Calculated properties

Compound	Symmetry	System	Theory	Lowest optical phonon at the zone centre (negative if imaginary) [cm⁻¹]
ordered ZnTe0.25Se0.75	Pm-3m, No. 221	-	PET-OMat-S (machine-learned potential)	-71.59
As4Se3	R-3m, No. 166	P = 1.5 GPa	MACE-MPA-0+D3(BJ) (machine-learned potential)	54.70
ZrAuCu4	F-43m	-1.6% biaxial strain in the (111) plane	EAM (force field)	75.39
MgVAsO2F8	Cm, No. 8	cell parameters taken from MgNbVO2F8	r²SCAN+D3(BJ)	56.02
Rb2GeF2Cl4	I4/mmm, No. 139	-	DFT (LDA)	-58.34
PdAuCoSn2	P3m1, No. 156	-	DFT-PBEsol	77.21
CdMg2S2Se	R3m, No. 160	-	DFT-r2SCAN	46.43
YCu2GeSi	I4mm, No. 107	-	DFT-PBEsol	93.44